Relaxed structures from a DFT study of interstitial Si at the C core of the Frank partial of vacancy type in SiC (P63mc)

They can include metastable forms and reference structures, such as a clean host or a free molecule. Learned potentials proposed many of the starting structures, and made any amorphous part.

The defect in the dipole's cell (C360Si361, charge +2), relaxed in r2SCAN:
721
Lattice="15.9459 -19.0004 0.0069 16.0182 19.0004 0.1043 0 0 12.3107" pbc="T T T"
C 17.712 -11.612 0.033
C 14.212 -6.498 0.032
C 8.965 2.976 0.043
Si 5.301 3.08 0.038
C 5.336 4.988 0.043
Si 21.256 -10.84 0.054
C 21.255 -8.964 0.056
Si 19.474 -8.411 0.05
C 19.489 -6.53 0.064
Si 15.995 -5.929 0.053
Si 21.244 -5.85 0.07
C 16.048 -4.06 0.079
C 21.263 -3.988 0.085
Si 12.564 -3.351 0.072
Si 17.81 -3.433 0.091
C 17.886 -1.562 0.125
Si 16.15 -0.937 0.123
Si 21.367 -0.911 0.137
C 16.123 0.928 0.145
Si 14.389 1.546 0.141
C 14.285 3.405 0.116
C 19.486 3.418 0.134
Si 10.731 3.79 0.096
Si 21.243 3.982 0.134
Si 16.028 4.055 0.119
C 10.684 5.632 0.085
Si 7.098 5.801 0.064
C 21.269 5.84 0.098
C 16.003 5.927 0.102
Si 12.458 6.389 0.092
Si 17.766 6.565 0.1
C 7.121 7.692 0.061
C 12.469 8.262 0.081
C 17.765 8.457 0.082
Si 10.662 8.697 0.073
Si 15.991 9.077 0.081
C 12.675 -1.516 0.151
Si 10.948 -0.885 0.207
C 10.981 0.91 0.209
Si 19.541 1.55 0.195
C 21.276 0.916 0.284
C 7.902 0.228 1.085
C 25.261 0.461 1.349
C 8.025 -3.478 1.421
C 16.756 -16.737 1.522
C 13.225 -14.041 1.518
Si 15.019 -13.481 1.537
C 9.729 -11.12 1.518
Si 13.284 -10.832 1.541
C 13.275 -8.943 1.55
C 7.947 -8.427 1.495
Si 11.526 -8.178 1.529
C 11.542 -6.297 1.535
C 6.165 -5.732 1.488
Si 7.993 -5.354 1.466
C 2.648 -2.888 1.477
Si 4.489 -2.32 1.473
Si 24.234 -1.101 1.536
C 4.521 -0.296 1.493
Si 0.75 0.338 1.492
Si 27.181 0.529 1.493
Si 2.616 2.922 1.538
C 18.596 -14.161 1.562
Si 20.367 -13.429 1.588
C 15.04 -11.567 1.554
C 20.387 -11.528 1.593
Si 18.594 -10.96 1.578
C 18.598 -9.071 1.584
C 23.928 -8.727 1.6
Si 16.831 -8.445 1.575
Si 22.123 -8.281 1.598
C 16.855 -6.561 1.59
C 22.126 -6.419 1.607
Si 13.359 -5.851 1.569
Si 18.619 -5.926 1.604
Si 23.874 -5.698 1.598
C 18.659 -4.056 1.625
C 13.422 -4.001 1.598
C 23.853 -3.88 1.595
Si 15.204 -3.424 1.619
Si 20.408 -3.396 1.63
Si 9.85 -3.115 1.592
Si 25.506 -2.969 1.592
C 29.116 -2.931 1.577
C 30.877 -0.302 1.578
C 6.227 2.548 1.596
C 27.358 2.516 1.577
Si 29.174 3.026 1.6
C 11.665 3.324 1.642
Si 8.02 3.366 1.611
Si 23.87 3.79 1.575
C 8.017 5.256 1.612
C 23.927 5.634 1.587
C 13.365 5.842 1.634
C 18.633 5.925 1.643
Si 25.748 5.986 1.606
Si 9.773 6.123 1.623
Si 15.123 6.537 1.637
Si 20.409 6.494 1.635
C 9.795 7.998 1.614
Si 7.982 8.403 1.602
C 15.122 8.423 1.623
C 20.412 8.375 1.617
Si 23.99 8.688 1.604
Si 13.331 8.948 1.618
Si 18.652 9.062 1.62
C 13.323 10.846 1.604
C 18.639 10.959 1.607
Si 11.516 11.308 1.598
Si 22.199 11.363 1.604
Si 16.86 11.629 1.604
C 11.503 13.22 1.589
C 16.847 13.558 1.592
Si 13.224 14.092 1.585
Si 18.644 14.164 1.591
Si 14.972 16.758 1.577
C 15.299 -1.558 1.655
C 20.501 -1.539 1.668
Si 13.578 -0.926 1.664
Si 18.744 -0.935 1.668
Si 6.219 0.661 1.716
C 13.567 0.92 1.677
C 18.696 0.928 1.72
Si 11.833 1.509 1.698
Si 16.961 1.561 1.687
C 16.888 3.436 1.662
C 22.086 3.354 1.678
Si 13.407 3.993 1.65
Si 18.637 4.051 1.668
C 9.935 -1.286 1.804
Si 22.167 1.511 1.863
C 8.64 -0.402 2.258
Si 24.475 1.27 2.832
Si 7.173 -2.811 2.948
C 14.028 -16.689 3.035
Si 8.864 -7.92 3.036
C 8.868 -6.041 3.011
Si 5.298 -5.026 3.025
C 5.329 -3.082 3.009
C 1.702 -0.31 3.021
Si 3.514 0.342 3.033
Si 15.849 -16.084 3.059
C 15.9 -14.162 3.078
Si 17.69 -13.527 3.1
Si 12.374 -13.306 3.057
C 17.712 -11.614 3.112
C 12.384 -11.397 3.075
Si 15.936 -10.96 3.098
Si 21.257 -10.844 3.137
Si 10.638 -10.599 3.06
C 15.941 -9.069 3.108
C 21.256 -8.967 3.135
C 10.615 -8.714 3.064
Si 14.186 -8.376 3.094
Si 19.475 -8.412 3.128
Si 24.805 -8.024 3.139
C 14.213 -6.5 3.108
C 19.49 -6.531 3.142
C 24.808 -6.157 3.137
Si 15.996 -5.93 3.129
Si 21.245 -5.85 3.147
Si 10.693 -5.638 3.08
Si 26.529 -5.259 3.135
C 10.755 -3.78 3.115
Si 12.59 -3.373 3.143
Si 23 -3.308 3.132
C 26.502 -3.332 3.13
Si 28.163 -2.33 3.11
C 23.163 -1.414 3.105
C 28.057 -0.271 3.059
Si 29.946 0.359 3.107
C 3.55 2.284 3.079
Si 5.309 3.088 3.119
C 24.69 3.087 3.095
Si 26.535 3.316 3.122
C 5.338 4.984 3.133
C 26.595 5.235 3.143
Si 7.103 5.793 3.146
Si 23.068 6.31 3.137
C 7.122 7.685 3.141
C 23.072 8.18 3.143
C 10.668 10.572 3.139
C 21.3 10.816 3.148
C 15.978 10.982 3.146
Si 14.179 11.556 3.14
Si 19.531 11.558 3.145
C 14.155 13.498 3.127
C 19.518 13.476 3.133
Si 15.935 14.189 3.129
C 15.913 16.122 3.117
Si 17.732 16.756 3.12
C 16.05 -4.061 3.154
C 21.263 -3.988 3.163
Si 17.812 -3.434 3.167
C 17.891 -1.563 3.2
C 12.751 -1.545 3.203
C 7.54 -0.998 3.228
Si 11.062 -0.914 3.235
Si 16.155 -0.938 3.196
Si 21.367 -0.911 3.214
C 11.096 0.886 3.243
C 16.129 0.927 3.222
Si 14.397 1.546 3.213
C 8.976 2.85 3.154
C 14.285 3.406 3.193
C 19.485 3.418 3.212
Si 10.736 3.756 3.179
Si 21.243 3.981 3.211
Si 16.029 4.054 3.197
C 10.68 5.609 3.165
C 21.268 5.84 3.177
C 16.003 5.927 3.18
Si 12.457 6.381 3.171
Si 17.766 6.565 3.18
C 12.467 8.257 3.159
C 17.765 8.457 3.164
Si 10.662 8.695 3.152
Si 21.317 8.928 3.155
Si 15.992 9.077 3.16
Si 19.541 1.549 3.271
C 21.275 0.916 3.361
Si 9.315 1.025 3.366
Si 6.172 0.443 4.391
C 25.259 0.461 4.426
Si 8.015 -5.36 4.542
C 8.068 -3.503 4.473
Si 4.464 -2.322 4.544
C 16.763 -16.739 4.598
C 18.598 -14.169 4.64
C 13.224 -14.041 4.595
Si 15.017 -13.482 4.615
C 15.04 -11.568 4.632
C 9.729 -11.121 4.596
Si 13.285 -10.834 4.619
C 13.278 -8.946 4.628
C 7.949 -8.429 4.577
Si 11.53 -8.186 4.61
C 11.552 -6.31 4.618
Si 13.365 -5.857 4.649
C 6.18 -5.719 4.566
Si 9.879 -3.085 4.641
C 2.639 -2.896 4.555
Si 24.233 -1.1 4.614
C 4.456 -0.337 4.558
Si 0.774 0.337 4.567
Si 27.18 0.529 4.57
C 6.297 2.395 4.622
Si 2.626 2.912 4.618
Si 20.371 -13.444 4.672
C 20.388 -11.537 4.674
Si 18.595 -10.963 4.656
C 18.599 -9.073 4.662
C 23.929 -8.729 4.678
Si 16.832 -8.447 4.653
Si 22.124 -8.281 4.676
C 16.855 -6.562 4.668
C 22.126 -6.419 4.684
Si 18.62 -5.926 4.682
Si 23.874 -5.697 4.676
C 18.66 -4.057 4.702
C 13.433 -4.007 4.679
C 23.852 -3.88 4.672
Si 15.213 -3.427 4.697
Si 20.409 -3.397 4.708
Si 25.506 -2.969 4.67
C 29.118 -2.93 4.654
C 15.315 -1.563 4.735
C 20.503 -1.539 4.745
Si 13.599 -0.932 4.74
Si 18.747 -0.936 4.745
C 30.89 -0.301 4.651
C 27.357 2.516 4.654
Si 29.173 3.027 4.677
Si 8.033 3.331 4.688
C 11.67 3.31 4.726
C 16.889 3.435 4.739
Si 23.87 3.789 4.653
Si 13.41 3.99 4.729
Si 18.637 4.05 4.746
C 8.018 5.229 4.685
C 23.926 5.633 4.666
C 13.365 5.839 4.713
C 18.634 5.925 4.722
Si 25.747 5.985 4.684
Si 9.774 6.111 4.7
Si 15.124 6.536 4.716
Si 20.409 6.495 4.714
C 9.795 7.99 4.691
Si 7.982 8.399 4.679
C 15.122 8.422 4.701
C 20.413 8.376 4.699
Si 23.99 8.687 4.685
Si 13.33 8.946 4.696
Si 18.653 9.066 4.701
C 13.323 10.844 4.681
C 18.642 10.966 4.69
Si 11.516 11.307 4.676
Si 22.203 11.37 4.685
Si 16.861 11.63 4.684
C 11.504 13.22 4.667
C 16.849 13.557 4.672
Si 13.225 14.092 4.663
Si 18.644 14.166 4.67
Si 14.976 16.759 4.654
C 10.074 -1.229 4.795
C 7.587 -0.737 4.755
C 13.59 0.914 4.761
C 18.699 0.927 4.798
Si 11.862 1.497 4.775
Si 16.966 1.56 4.764
C 22.085 3.354 4.756
C 8.935 -0.114 4.938
Si 22.165 1.511 4.941
Si 7.252 -2.595 5.881
Si 24.475 1.27 5.91
C 14.027 -16.69 6.11
Si 15.849 -16.085 6.133
Si 12.374 -13.306 6.135
Si 10.638 -10.598 6.139
C 10.615 -8.714 6.144
Si 8.865 -7.914 6.117
C 8.875 -6.031 6.091
Si 10.699 -5.631 6.15
Si 5.339 -4.967 6.099
C 5.39 -2.98 6.071
C 1.715 -0.312 6.105
C 28.056 -0.271 6.132
Si 3.547 0.336 6.133
C 15.899 -14.163 6.153
Si 17.688 -13.529 6.173
C 17.709 -11.616 6.188
C 12.384 -11.397 6.154
Si 15.936 -10.961 6.175
Si 21.258 -10.844 6.208
C 15.942 -9.07 6.186
C 21.257 -8.967 6.211
Si 14.188 -8.377 6.173
Si 19.476 -8.413 6.206
Si 24.805 -8.024 6.216
C 14.216 -6.502 6.189
C 19.489 -6.531 6.22
C 24.809 -6.157 6.214
Si 15.998 -5.931 6.209
Si 21.244 -5.85 6.225
Si 26.529 -5.259 6.211
C 16.053 -4.063 6.235
C 21.262 -3.988 6.241
C 10.764 -3.765 6.175
Si 12.599 -3.369 6.218
Si 17.814 -3.435 6.246
Si 23 -3.307 6.21
C 26.501 -3.332 6.206
Si 28.162 -2.33 6.187
C 23.162 -1.413 6.184
Si 29.945 0.358 6.179
C 3.565 2.267 6.153
Si 5.355 2.976 6.194
C 24.69 3.086 6.173
Si 26.535 3.316 6.2
C 5.358 4.921 6.191
C 26.595 5.235 6.222
C 10.679 5.605 6.243
Si 7.104 5.777 6.216
Si 23.067 6.31 6.216
Si 12.457 6.38 6.249
C 7.121 7.676 6.213
C 23.071 8.18 6.223
C 12.466 8.255 6.236
C 17.765 8.458 6.242
Si 10.661 8.693 6.228
Si 21.318 8.933 6.234
Si 15.991 9.077 6.238
C 10.667 10.571 6.215
C 21.306 10.826 6.227
C 15.978 10.982 6.224
Si 14.179 11.555 6.218
Si 19.545 11.577 6.223
C 14.156 13.497 6.205
C 19.547 13.51 6.21
Si 15.936 14.19 6.207
C 15.913 16.123 6.196
Si 17.733 16.757 6.201
C 17.897 -1.564 6.28
C 12.764 -1.541 6.283
Si 11.082 -0.9 6.303
Si 16.165 -0.939 6.277
Si 21.365 -0.911 6.293
C 11.083 0.897 6.329
C 16.141 0.926 6.302
Si 14.414 1.546 6.294
C 8.966 2.852 6.25
C 14.29 3.405 6.271
C 19.485 3.417 6.29
Si 10.736 3.753 6.26
Si 21.242 3.98 6.29
Si 16.032 4.055 6.275
C 21.268 5.839 6.255
C 16.005 5.927 6.258
Si 17.767 6.566 6.258
C 21.273 0.916 6.44
Si 9.282 1.018 6.376
Si 19.538 1.548 6.351
C 8.067 -3.399 7.494
C 25.261 0.461 7.503
C 6.189 -5.691 7.642
Si 8.011 -5.3 7.591
C 2.649 -2.888 7.632
Si 4.48 -2.284 7.627
Si 0.748 0.335 7.633
Si 27.181 0.529 7.647
C 16.76 -16.74 7.669
C 18.597 -14.169 7.71
C 13.225 -14.041 7.673
Si 15.018 -13.482 7.692
Si 20.371 -13.449 7.725
C 15.039 -11.567 7.709
C 20.389 -11.54 7.736
C 9.728 -11.119 7.675
Si 18.595 -10.965 7.729
Si 13.284 -10.833 7.697
C 18.599 -9.074 7.739
C 13.277 -8.943 7.707
C 7.948 -8.424 7.653
Si 16.832 -8.446 7.731
Si 11.529 -8.179 7.687
C 16.855 -6.561 7.748
C 11.55 -6.299 7.695
Si 13.365 -5.854 7.727
C 23.853 -3.88 7.75
Si 9.889 -3.093 7.704
Si 25.506 -2.969 7.747
C 29.115 -2.931 7.731
Si 24.233 -1.101 7.691
C 4.44 -0.323 7.691
C 30.875 -0.303 7.722
C 27.358 2.516 7.731
Si 2.624 2.912 7.687
Si 23.87 3.789 7.73
C 23.926 5.633 7.744
C 11.503 13.22 7.744
C 16.855 13.56 7.747
Si 13.223 14.091 7.74
Si 18.653 14.177 7.747
Si 14.97 16.757 7.73
C 23.929 -8.728 7.752
Si 22.123 -8.28 7.752
C 22.126 -6.419 7.762
Si 18.619 -5.925 7.761
Si 23.874 -5.697 7.753
C 18.658 -4.056 7.783
C 13.432 -4.005 7.759
Si 15.214 -3.426 7.777
Si 20.408 -3.396 7.787
C 15.322 -1.562 7.813
C 20.5 -1.539 7.826
C 10.047 -1.253 7.839
Si 13.611 -0.929 7.816
Si 18.744 -0.936 7.828
C 8.831 -0.296 7.838
C 13.598 0.917 7.833
Si 11.877 1.511 7.836
Si 16.962 1.559 7.849
C 6.294 2.412 7.751
Si 29.174 3.026 7.754
Si 8.016 3.347 7.771
C 11.676 3.32 7.803
C 16.889 3.435 7.819
C 22.085 3.353 7.833
Si 13.414 3.994 7.807
Si 18.637 4.05 7.824
C 8.013 5.24 7.763
C 13.366 5.841 7.791
C 18.634 5.925 7.799
Si 25.747 5.986 7.762
Si 9.771 6.113 7.776
Si 15.124 6.537 7.793
Si 20.409 6.496 7.791
C 9.794 7.991 7.767
Si 7.981 8.401 7.751
C 15.121 8.422 7.778
C 20.413 8.378 7.775
Si 23.99 8.69 7.763
Si 13.33 8.945 7.773
Si 18.654 9.071 7.776
C 13.322 10.844 7.758
C 18.646 10.975 7.764
Si 11.516 11.307 7.752
Si 22.21 11.387 7.76
Si 16.864 11.633 7.76
C 18.697 0.927 7.881
Si 22.166 1.51 8.019
C 7.535 -0.723 8.186
Si 6.11 0.499 8.174
Si 7.244 -2.597 8.967
Si 24.476 1.27 8.987
C 14.028 -16.691 9.187
Si 15.85 -16.086 9.21
C 15.901 -14.163 9.23
Si 17.691 -13.528 9.249
Si 12.374 -13.306 9.213
C 12.383 -11.395 9.231
Si 10.637 -10.594 9.216
C 10.612 -8.706 9.22
Si 8.863 -7.901 9.185
C 8.867 -6.009 9.15
Si 10.693 -5.618 9.228
Si 5.336 -4.961 9.18
C 5.388 -2.974 9.152
C 1.645 -0.315 9.176
C 28.057 -0.271 9.212
Si 3.43 0.328 9.204
C 3.541 2.281 9.231
C 24.691 3.086 9.25
C 17.712 -11.614 9.264
Si 15.936 -10.96 9.253
Si 21.254 -10.841 9.281
C 15.941 -9.069 9.264
C 21.254 -8.965 9.287
Si 14.186 -8.374 9.252
Si 19.474 -8.411 9.283
Si 24.804 -8.024 9.293
C 14.212 -6.497 9.27
C 19.489 -6.53 9.298
C 24.808 -6.157 9.291
Si 15.995 -5.929 9.289
Si 21.244 -5.85 9.303
Si 26.529 -5.26 9.289
C 16.047 -4.06 9.317
C 21.263 -3.988 9.319
C 10.753 -3.752 9.256
Si 12.59 -3.363 9.294
Si 17.81 -3.434 9.327
Si 23 -3.308 9.287
C 26.501 -3.333 9.284
Si 28.162 -2.331 9.265
C 12.758 -1.535 9.343
C 23.163 -1.414 9.261
Si 29.945 0.358 9.259
C 8.954 2.864 9.313
Si 5.319 3.08 9.261
Si 26.536 3.316 9.277
Si 10.736 3.755 9.335
C 5.336 4.981 9.262
C 26.595 5.236 9.299
C 10.677 5.608 9.321
Si 7.093 5.808 9.284
C 21.269 5.84 9.332
C 16.003 5.927 9.335
Si 23.068 6.311 9.293
Si 12.456 6.381 9.326
Si 17.766 6.566 9.334
C 7.118 7.695 9.286
C 23.071 8.183 9.3
C 12.466 8.256 9.314
C 17.765 8.458 9.316
Si 10.661 8.696 9.304
Si 21.319 8.936 9.308
Si 15.991 9.077 9.314
C 10.667 10.573 9.292
C 21.307 10.83 9.299
C 15.977 10.982 9.299
Si 14.178 11.555 9.294
Si 19.545 11.578 9.3
C 14.154 13.496 9.281
C 19.547 13.511 9.288
Si 15.933 14.188 9.282
C 15.905 16.118 9.271
Si 17.72 16.754 9.275
C 17.886 -1.562 9.364
Si 11.078 -0.895 9.359
Si 16.149 -0.939 9.364
Si 21.366 -0.911 9.371
C 11.071 0.903 9.35
C 16.125 0.927 9.388
Si 9.278 1.042 9.395
Si 14.392 1.544 9.381
Si 19.541 1.549 9.43
C 14.286 3.404 9.352
C 19.486 3.418 9.368
Si 21.243 3.981 9.367
Si 16.029 4.054 9.354
C 21.275 0.916 9.518
C 8.053 -3.418 10.58
C 25.261 0.461 10.581
Si 5.962 0.606 10.568
C 7.949 -8.418 10.726
C 6.182 -5.702 10.719
Si 8.007 -5.31 10.663
C 2.635 -2.896 10.708
Si 4.458 -2.296 10.708
C 4.31 -0.318 10.742
Si 0.746 0.336 10.728
Si 27.181 0.529 10.725
C 16.755 -16.739 10.752
C 18.596 -14.162 10.792
C 13.226 -14.041 10.75
Si 15.019 -13.482 10.769
Si 20.366 -13.43 10.812
C 15.04 -11.567 10.787
C 20.387 -11.528 10.819
C 9.728 -11.118 10.751
Si 18.593 -10.96 10.808
Si 13.284 -10.831 10.774
C 18.598 -9.071 10.817
C 13.274 -8.942 10.784
C 23.927 -8.726 10.832
Si 16.831 -8.445 10.809
Si 22.122 -8.28 10.83
Si 11.525 -8.175 10.765
C 16.855 -6.56 10.825
C 22.126 -6.419 10.839
C 11.541 -6.293 10.773
Si 18.619 -5.925 10.838
Si 13.357 -5.846 10.808
Si 23.874 -5.698 10.831
C 13.416 -3.993 10.843
C 23.853 -3.88 10.827
Si 9.866 -3.049 10.78
Si 25.506 -2.97 10.825
C 29.115 -2.932 10.81
Si 24.234 -1.101 10.769
C 30.874 -0.303 10.811
C 8.973 -0.055 10.844
C 6.231 2.522 10.819
C 27.358 2.516 10.809
Si 2.616 2.919 10.77
Si 29.175 3.026 10.832
Si 7.991 3.397 10.83
Si 23.871 3.79 10.808
C 8.001 5.276 10.824
C 23.927 5.634 10.821
Si 25.748 5.987 10.839
C 9.794 8 10.843
Si 7.98 8.405 10.831
C 20.412 8.377 10.849
Si 23.991 8.693 10.838
Si 13.33 8.948 10.85
C 13.323 10.845 10.835
C 18.642 10.967 10.836
Si 11.515 11.308 10.83
Si 22.207 11.381 10.836
Si 16.86 11.63 10.836
C 11.503 13.22 10.821
C 16.847 13.556 10.822
Si 13.223 14.091 10.817
Si 18.642 14.168 10.823
Si 14.97 16.756 10.81
C 18.659 -4.056 10.86
Si 15.2 -3.423 10.858
Si 20.408 -3.396 10.865
C 15.284 -1.557 10.901
C 20.501 -1.539 10.903
C 10.078 -1.193 10.899
Si 13.555 -0.931 10.914
Si 18.745 -0.935 10.905
C 13.545 0.914 10.922
Si 11.805 1.49 10.937
Si 16.963 1.561 10.925
C 11.662 3.309 10.883
C 16.889 3.436 10.896
C 22.086 3.354 10.911
Si 13.406 3.987 10.885
Si 18.637 4.051 10.902
C 13.362 5.838 10.868
C 18.634 5.926 10.876
Si 9.769 6.126 10.851
Si 15.122 6.535 10.87
Si 20.409 6.496 10.867
C 15.121 8.422 10.855
Si 18.653 9.066 10.85
C 18.697 0.928 10.956
Si 22.167 1.511 11.096
Si 7.48 -0.604 11.759
Si 7.197 -2.812 12.145
Si 24.477 1.27 12.065
C 8.856 -6.01 12.236
C 5.33 -3.071 12.237
C 14.026 -16.69 12.267
Si 15.847 -16.084 12.291
C 15.901 -14.161 12.309
Si 17.69 -13.525 12.33
Si 12.374 -13.306 12.29
C 12.383 -11.395 12.308
Si 15.936 -10.959 12.331
Si 10.637 -10.594 12.293
C 15.94 -9.068 12.341
C 10.61 -8.707 12.297
Si 14.185 -8.374 12.328
Si 8.86 -7.903 12.265
Si 10.681 -5.613 12.305
Si 5.297 -5.013 12.257
C 10.725 -3.741 12.337
Si 28.162 -2.331 12.343
C 23.163 -1.414 12.339
C 1.682 -0.308 12.278
C 28.055 -0.271 12.291
Si 3.497 0.349 12.294
Si 29.941 0.358 12.34
Si 9.189 1.171 12.342
C 3.539 2.29 12.314
C 24.691 3.086 12.328
Si 24.804 -8.023 12.372
C 24.808 -6.157 12.37
Si 26.529 -5.26 12.367
Si 23.001 -3.308 12.365
C 26.501 -3.333 12.362
Si 26.536 3.316 12.355
C 26.596 5.236 12.376
Si 23.068 6.311 12.369
C 23.071 8.182 12.374
Si 21.317 8.931 12.384
C 10.667 10.574 12.371
C 21.301 10.821 12.374
C 15.977 10.981 12.377
Si 14.178 11.555 12.372
Si 19.532 11.56 12.376
C 14.154 13.497 12.359
C 19.519 13.479 12.364
Si 15.933 14.189 12.36
C 15.91 16.121 12.351
Si 17.728 16.76 12.358
